| Crystal | Case | Functional | Remark | 0 K thermochemical threshold energy [eV] |
|---|---|---|---|---|
| Fe(CO)⁻ formation by electron attachment to gas-phase FeH(CO) with loss of a neutral hydrogen atom | - | r²SCAN-D4//ωB97X-D3(BJ) | not checked against measurements | 2.22 |
| gas-phase ion-pair formation e⁻ + La(OMe)3 → La(OMe)2⁺ + OCH3⁻ + e⁻ | - | B2GP-PLYP-D3(BJ)//ωB97X-D3(BJ) | not checked against measurements | 7.91 |
| reaction SnH2(OH2)(g) + e⁻ → SnH2(g) + H2O⁺(g) + 2e⁻ | - | PBE0-D3(BJ)//ωB97X-D3(BJ) | not checked against measurements | 12.89 |
| gas-phase ion-pair formation e⁻ + SnH2(CF3) → SnH2⁺ (as loosely held pieces) + CF3⁻ + e⁻ | - | r²SCAN-D4//ωB97X-D3(BJ) | not checked against measurements | 7.96 |
| dissociative electron attachment to gas-phase IrF5 yielding F⁻ and IrF4 | - | r²SCAN-D4//ωB97X-D3(BJ) | not checked against measurements; includes a large, rough spin-orbit shift | -1.10 |
| the gas-phase dissociative ionization e⁻ + TaFCl → TaF⁺ + Cl + 2 e⁻ | - | PBE0-D3(BJ)//ωB97X-D3(BJ) | not checked against measurements; a ground state's spin is unsure | 12.62 |
| gas-phase dissociative electron attachment e⁻ + TiCpCl3 → TiCpCl2 + Cl⁻ | - | r²SCAN-D4//ωB97X-D3(BJ) | not checked against measurements | 0.29 |
| the gas-phase dissociative ionization e⁻ + Ru(dmbd)(CO) → Ru(CO) + dmbd⁺ + 2 e⁻ | dmbd: 2,3-dimethylbutadiene | r²SCAN-D4//ωB97X-D3(BJ) | not checked against measurements | 10.91 |
| electron-induced heterolytic cleavage HfO2 → HfO⁺ + O⁻ in the gas phase | - | B2GP-PLYP-D3(BJ)//ωB97X-D3(BJ) | not checked against measurements | 11.84 |
| the gas-phase dissociative electron attachment e⁻ + GaF2(NH2) → GaF2 + NH2⁻ | - | CCSD(T)//ωB97X-D3(BJ) | not checked against measurements | 3.09 |
| gas-phase dissociative ionization e⁻ + B(O)Me → BO + CH3⁺ + 2 e⁻ | - | CCSD(T)//ωB97X-D3(BJ) | not checked against measurements | 14.63 |
| gas-phase dissociative ionization e⁻ + SeHEt → SeH⁺ + C2H5 + 2 e⁻ | - | CCSD(T)//ωB97X-D3(BJ) | not checked against measurements | 12.36 |
| gas-phase ion-pair formation e⁻ + AlMe(OEt) → Al(OEt)⁺ + CH3⁻ + e⁻ | - | r²SCAN-D4//ωB97X-D3(BJ) | not checked against measurements | 10.01 |
| the gas-phase ion-pair formation e⁻ + SnCl2(OMe) → SnCl(OMe)⁺ + Cl⁻ + e⁻ | - | CCSD(T)//ωB97X-D3(BJ) | not checked against measurements | 7.68 |
| the gas-phase dissociative electron attachment e⁻ + i-C3F7I → CF3CFI + CF3⁻ | parent molecule: heptafluoro-2-iodopropane | ωB97M-V//ωB97X-D3(BJ) | not checked against measurements | 1.98 |
| OH⁻ + ZnCl fragmentation channel in DEA to gaseous ZnCl(OH) | - | r²SCAN-D4//ωB97X-D3(BJ) | not checked against measurements | 2.41 |
| MoH2⁻ formation by electron attachment to gas-phase Mo(O)H2 with loss of a neutral oxygen atom | - | CCSD(T)//ωB97X-D3(BJ) | not checked against measurements; some of this molecule's thresholds have a large triples correction | 5.49 |
| IrHF⁻ formation by electron attachment to gas-phase IrH2F with loss of a neutral hydrogen atom | - | ωB97M-V//ωB97X-D3(BJ) | not checked against measurements | 0.52 |
| the gas-phase dissociative electron attachment e⁻ + MoO2Et → Mo(O)Et⁻ + O | - | CCSD(T)//ωB97X-D3(BJ) | not checked against measurements; some of this molecule's thresholds have a large triples correction; a ground state's spin is unsure | 5.82 |
| the gas-phase dissociative ionization e⁻ + CHFBr2 → CHBr2 + F⁺ + 2 e⁻ | - | PBE0-D3(BJ)//ωB97X-D3(BJ) | - | 21.90 |
| gas-phase dissociative ionization e⁻ + Zn(NHtBu) → Zn + NHtBu⁺ (rearranged) + 2 e⁻ | - | ωB97M-V//ωB97X-D3(BJ) | not checked against measurements | 5.64 |
| the gas-phase dissociative ionization e⁻ + SnOF → SnO⁺ + F + 2 e⁻ | - | CCSD(T)//ωB97X-D3(BJ) | not checked against measurements | 12.61 |
| the gas-phase ion-pair formation e⁻ + BH(AsH3) → BH⁻ + AsH3⁺ + e⁻ | - | PBE0-D3(BJ)//ωB97X-D3(BJ) | not checked against measurements; a ground state's spin is unsure; a species has a lower, rearranged form; the neutral has a lower form | 10.15 |
| gas-phase ion-pair formation e⁻ + GaH2(NEtMe) → GaH2⁻ + NEtMe⁺ (rearranged) + e⁻ | - | B2GP-PLYP-D3(BJ)//ωB97X-D3(BJ) | not checked against measurements | 7.59 |
| the gas-phase dissociative electron attachment e⁻ + BMeBr → BBr + CH3⁻ | - | CCSD(T)//ωB97X-D3(BJ) | not checked against measurements | 2.65 |
| dissociative attachment of a free electron to an isolated TeBr molecule to form Te⁻ and Br | - | PBE0-D3(BJ)//ωB97X-D3(BJ) | not checked against measurements | 0.41 |
| dissociative electron attachment to gas-phase NI2 yielding I⁻ and NI | - | PBE0-D3(BJ)//ωB97X-D3(BJ) | not checked against measurements | -1.66 |
| the gas-phase dissociative electron attachment e⁻ + GaH2I → GaH2⁻ + I | - | r²SCAN-D4//ωB97X-D3(BJ) | not checked against measurements | 2.17 |
| gas-phase ion-pair formation e⁻ + CF2=CFCH=CH2 → CH2CCFCF2⁺ + H⁻ + e⁻ | parent molecule: 1,1,2-trifluoro-1,3-butadiene | PBE0-D3(BJ)//ωB97X-D3(BJ) | not checked against measurements | 11.25 |
| gas-phase dissociative ionization e⁻ + MoO2(acac)2 → MoO(acac)2 + O⁺ + 2 e⁻ | acac: acetylacetonato | r²SCAN-D4//ωB97X-D3(BJ) | not checked against measurements | 19.66 |
| the gas-phase dissociative electron attachment e⁻ + WCp(CO)2(NO) → W(CO)2(NO)⁻ + Cp | - | r²SCAN-D4//ωB97X-D3(BJ) | not checked against measurements; a ground state's spin is unsure | 3.52 |
| electron-induced heterolytic cleavage AlFBr2 → AlBr2⁺ + F⁻ in the gas phase | - | PBE0-D3(BJ)//ωB97X-D3(BJ) | not checked against measurements | 10.68 |